Simulation summary

## bimolecular gas-phase abstraction step CH3 + Hf(CH3O)4 → CH4 + Hf(CH3O)3(HCHO)
PBE0-D3(BJ)//ωB97X-D3(BJ) results
remark: the same calculation in ωB97M-V missed its lab check on activation energies
ΔH‡(298 K) relative to separated reactants on the doublet surface: 24.0 kJ/mol